Relaxed structures from a DFT study of B on Mg's site next to Ga on Mg's site in MgO (Fm-3m)

They can include metastable forms and reference structures, such as a clean host or a free molecule. Learned potentials proposed many of the starting structures, and made any amorphous part.

A periodic cell (BGaMg78O80), relaxed in r2SCAN:
160
Lattice="4.2038 8.4076 -8.4076 8.4076 8.4076 4.2038 8.4076 -8.4076 4.2038" pbc="T T T"
Mg 6.254 8.412 -6.431
Mg 4.201 6.309 -6.32
O 6.314 6.305 -6.316
O 8.433 6.342 -4.254
O 6.337 8.407 -4.257
O 8.428 10.471 -4.25
O 8.395 2.09 -4.191
Mg 10.5 2.087 -4.189
O 12.583 2.106 -4.197
Mg 4.204 4.203 -4.2
O 6.313 4.215 -4.213
Mg 8.399 4.18 -4.204
O 10.504 4.168 -4.178
Mg 10.519 6.203 -4.153
O 4.205 6.316 -4.216
Mg 6.308 6.313 -4.235
O 12.616 6.309 -4.195
Mg 8.386 8.409 -4.164
O 12.61 10.497 -4.202
Mg 10.514 10.583 -4.201
O 10.502 12.639 -4.183
O 12.583 14.706 -4.198
O 10.561 8.389 -4.144
Mg 12.723 8.408 -4.093
O 8.355 -0.001 -2.061
Mg 10.499 -0.001 -2.096
O 12.578 -0.001 -2.092
O 2.108 2.103 -2.103
O 6.297 2.114 -2.1
Mg 8.376 2.094 -2.095
O 10.484 2.088 -2.08
Mg 12.609 2.097 -2.114
O 14.716 2.107 -2.11
O 4.207 4.235 -2.123
Mg 6.292 4.217 -2.114
O 8.403 4.207 -2.105
Mg 10.504 4.179 -2.082
O 12.606 4.193 -2.098
Mg 14.709 4.207 -2.112
O 16.809 4.257 -2.082
O 6.319 6.323 -2.127
Mg 8.408 6.303 -2.096
O 10.506 6.294 -2.103
Mg 12.616 6.282 -2.086
O 14.711 6.312 -2.102
Mg 16.811 6.321 -2.092
Mg 6.309 8.408 -2.113
O 8.417 8.405 -2.121
Mg 10.513 8.406 -2.06
O 12.619 8.406 -2.091
Mg 14.736 8.408 -2.077
O 16.817 8.408 -2.1
Mg 8.412 10.509 -2.102
O 10.506 10.511 -2.116
Mg 12.61 10.53 -2.093
O 14.71 10.504 -2.106
Mg 16.812 10.494 -2.094
Mg 10.504 12.625 -2.094
O 12.606 12.62 -2.103
Mg 14.708 12.607 -2.115
O 16.819 12.566 -2.081
Mg 4.199 2.037 -2.039
O 5.916 0.027 -0.149
O 10.496 -4.193 -0.002
Mg 6.252 -2.189 -0.014
O 8.357 -2.067 0.027
Mg 10.516 -2.105 0
O 1.921 -0.001 -0.038
Mg 8.449 0.001 -0.015
O 10.496 -0.003 0.018
Mg 12.622 0 -0.023
Mg 2.17 2.032 -0.007
O 8.359 2.064 0.023
Mg 10.51 2.101 0.007
O 12.611 2.09 -0.008
Mg 14.716 2.095 -0.031
Mg 6.247 2.196 -0.005
O 4.216 2.289 0.01
Mg 8.404 4.227 0.003
O 10.496 4.189 0.003
Mg 12.611 4.203 0.008
O 14.72 4.193 -0.004
Mg 16.808 4.224 -0.001
Mg 4.196 4.26 -0.014
O 6.326 4.26 -0.011
Mg 6.316 6.324 -0.005
O 8.414 6.314 -0.006
Mg 10.52 6.309 0.018
O 12.609 6.28 -0.02
Mg 14.695 6.301 0.005
O 16.803 6.318 0.015
Mg 18.907 6.315 0.013
Mg 8.417 8.407 0.01
O 10.488 8.406 -0.026
Mg 12.593 8.407 -0.029
O 14.719 8.408 -0.017
Mg 16.797 8.407 0.017
O 18.889 8.407 0.016
Mg 10.52 10.502 0.013
O 12.608 10.533 -0.024
Mg 14.694 10.514 0.002
B 5.28 0.013 1.075
O 4.055 0.027 1.709
O 12.575 8.407 1.925
Mg 4.191 -2.187 2.047
Mg 4.201 2.194 2.042
Mg 6.318 -4.275 2.113
O 8.428 -4.241 2.103
Mg 10.535 -4.233 2.111
Mg 8.46 -2.205 2.112
O 10.513 -2.1 2.099
Mg 12.623 -2.1 2.085
Mg 10.559 -0.002 2.11
O 12.624 -0.001 2.085
O 10.501 2.09 2.1
Mg 12.62 2.098 2.087
O 14.726 2.086 2.08
O 6.335 2.245 2.131
Mg 8.412 2.175 2.108
O 8.423 4.233 2.103
Mg 10.525 4.222 2.112
O 12.614 4.173 2.087
Mg 14.701 4.189 2.091
O 16.809 4.2 2.099
Mg 6.31 4.27 2.107
O 6.3 6.326 2.105
Mg 8.423 6.328 2.115
O 10.516 6.301 2.104
O 14.704 6.298 2.11
Mg 16.786 6.312 2.108
O 18.892 6.316 2.122
O 8.377 8.406 2.078
Mg 14.59 8.412 2.055
O 6.374 -2.233 2.17
O 8.468 -0.018 2.158
Mg 12.605 6.37 2.164
Mg 10.563 8.407 2.153
Ga 6.626 -0.122 2.423
Mg 8.427 -4.244 4.214
O 10.497 -4.18 4.204
Mg 10.522 -2.112 4.211
O 12.615 -2.08 4.195
O 10.534 -0.001 4.212
Mg 12.625 0 4.205
O 14.714 0 4.187
Mg 10.517 2.11 4.204
O 12.616 2.082 4.196
Mg 14.725 2.083 4.198
O 16.822 2.092 4.195
Mg 8.421 4.236 4.208
O 10.499 4.181 4.205
Mg 12.605 4.151 4.192
O 14.735 4.155 4.203
Mg 16.815 4.176 4.202
O 12.635 6.13 4.226
Mg 10.574 6.375 4.196
Mg 14.71 -0.001 6.304
O 14.709 2.081 6.309
Mg 16.834 2.074 6.319
Mg 16.773 -0.001 8.388
